Simulation summary

| formula | space group | system | method | remark | result |
|---|---|---|---|---|---|
| orthorhombic InCuNO | Pmc21 | - | DFT (r2SCAN) | - | average DOS within approximately ±0.2 eV of the Fermi level 0.534 states/eV per atom |
| orthorhombic IrSi2 | Pnnm | - | r2SCAN+rVV10 | - | average DOS within approximately ±0.2 eV of the Fermi level 0.311 states/eV per atom |
| orthorhombic PdV | Pmma | - | hybrid DFT (HSE06) | - | average DOS within approximately ±0.2 eV of the Fermi level 0.907 states/eV per atom; average v_F 3.688 10⁵ m/s |
| Zr4SnC2Sb | P-6m2 | - | hybrid DFT (HSE06) | - | average DOS within approximately ±0.2 eV of the Fermi level 0.380 states/eV per atom |
| hexagonal NiHf6Ge2 | P-62m | uniaxial strain ∥ [0001]: -1% | DFT-PBEsol | - | average DOS within approximately ±0.2 eV of the Fermi level 0.843 states/eV per atom; strain energy E_s 0.583 meV atom⁻¹; axial stress under uniaxial loading (tensile positive) -1.034 GPa |
| LaPd3Au2 | P6/mmm | on the lattice of SrPd3Au2 | HISS | - | average DOS within approximately ±0.2 eV of the Fermi level 0.226 states/eV per atom |
| cubic SnIrRuMg | F-43m | - | DFT-PBEsol | - | average DOS within approximately ±0.2 eV of the Fermi level 0.379 states/eV per atom; average v_F 6.823 10⁵ m/s; Voigt–Reuss–Hill shear modulus 100.4 GPa; VRH-averaged elastic modulus E 255.6 GPa; single-crystal elastic constant C11 295.3 GPa; single-crystal elastic constant C12 134.3 GPa |
| tetragonal RhZrHf4 | P4/mmm | - | hybrid DFT (HSE06) | - | average DOS within approximately ±0.2 eV of the Fermi level 0.725 states/eV per atom |
| tetragonal Cu2VZrGe4 | P4mm | - | HSE12 | - | average DOS within approximately ±0.2 eV of the Fermi level 0.120 states/eV per atom |
| B2 cobalt aluminide | Pm-3m | biaxial ε_∥ = +3%, (111) plane | DFT (LDA) | - | average DOS within approximately ±0.2 eV of the Fermi level 0.523 states/eV per atom; average v_F 2.987 10⁵ m/s; strain energy E_s 27.57 meV atom⁻¹; half-trace of the in-plane stress tensor (compression negative) 12.63 GPa |
| ScZrN2 | P4/mmm | -1.5% uniaxial strain along [110] | LAK | - | average DOS within approximately ±0.2 eV of the Fermi level 0.216 states/eV per atom; average v_F 8.894 10⁵ m/s; strain energy E_s 4.873 meV atom⁻¹; axial stress under uniaxial loading (tensile positive) -7.098 GPa |
| α-Zr | P63/mmc | +4.5% shear strain between [11-20] and [0001] | rev-vdW-DF2 | - | average DOS within approximately ±0.2 eV of the Fermi level 1.101 states/eV per atom; average v_F 2.987 10⁵ m/s; strain energy E_s 3.038 meV atom⁻¹; σ_shear 0.966 GPa |
| tetragonal SnCu4Sb | P4/mmm | - | DFT-PBEsol | - | average DOS within approximately ±0.2 eV of the Fermi level 0.330 states/eV per atom |
| cubic AlRu2Nb | Fm-3m | +1.5% biaxial strain parallel to (001), zero out-of-plane strain | r2SCAN+D3(BJ) | - | average DOS within approximately ±0.2 eV of the Fermi level 0.042 states/eV per atom; strain energy E_s 11.82 meV atom⁻¹; half-trace of the in-plane stress tensor (compression negative) 8.490 GPa |
| tetragonal Mn2Au3 | I4/mmm | - | HSE12 | not the ground state | average DOS within approximately ±0.2 eV of the Fermi level 0.278 states/eV per atom; near-E_F spin polarization -13.47 %; largest on-site spin moment 4.522 Bohr magnetons |
| NiPSe | P3m1 | on the lattice of NiPTe | MS2 | - | average DOS within approximately ±0.2 eV of the Fermi level 0.287 states/eV per atom; average v_F 6.678 10⁵ m/s |
| tetragonal AlInGe2 | P4/mmm | in the unit cell of InAlSn2 | rev-vdW-DF2 | - | average DOS within approximately ±0.2 eV of the Fermi level 0.443 states/eV per atom; average v_F 9.007 10⁵ m/s |
| tetragonal ZrSc2Al | P4/mmm | - | DFT-PBEsol | - | average DOS within approximately ±0.2 eV of the Fermi level 0.926 states/eV per atom; average v_F 2.851 10⁵ m/s; Voigt–Reuss–Hill shear modulus 45.65 GPa; VRH-averaged elastic modulus E 114.5 GPa; single-crystal elastic constant C11 128.4 GPa; single-crystal elastic constant C12 38.21 GPa |
| tetragonal Lu2SbO2 | I4/mmm | in the unit cell of La2SbO2 | DFT (r2SCAN) | - | average DOS within approximately ±0.2 eV of the Fermi level 0.145 states/eV per atom; Drude ħω_p (rms average over x, y and z) 4.194 eV; Drude ħω_p (ab-plane component) 5.136 eV; ħω_p,c 0.126 eV; ρ_0λ averaged over transport directions 28.89 10⁻¹⁶ Ω m²; resistivity–mean free path product in the basal plane 19.27 10⁻¹⁶ Ω m² |
| orthorhombic Sc4PAs3 | Cmmm | uniaxial strain ∥ [010]: -3% | DFT (r2SCAN) | - | average DOS within approximately ±0.2 eV of the Fermi level 0.111 states/eV per atom; strain energy E_s 12.63 meV atom⁻¹; axial stress under uniaxial loading (tensile positive) -7.067 GPa |
| Mg4RhAg | P4/mmm | - | DFT (r2SCAN) | - | average DOS within approximately ±0.2 eV of the Fermi level 0.264 states/eV per atom |
| CaPt3ZnAl | P2/m | - | DFT-PBEsol | - | average DOS within approximately ±0.2 eV of the Fermi level 0.361 states/eV per atom; Voigt–Reuss–Hill shear modulus 55.00 GPa; VRH-averaged elastic modulus E 145.9 GPa; Poisson's ratio (Voigt–Reuss–Hill average) 0.327; longitudinal wave speed c_L in a polycrystal 4.312 km s⁻¹; transverse acoustic velocity v_T in polycrystalline form 2.187 km s⁻¹ |
| GaAl3N3Sb | P3m1 | - | TM | - | average DOS within approximately ±0.2 eV of the Fermi level 0.138 states/eV per atom |
| tetragonal Pd2ZrSr | P4/mmm | biaxial ε_∥ = -1%, (001) plane | MN12-SX | - | average DOS within approximately ±0.2 eV of the Fermi level 0.523 states/eV per atom; average v_F 5.072 10⁵ m/s |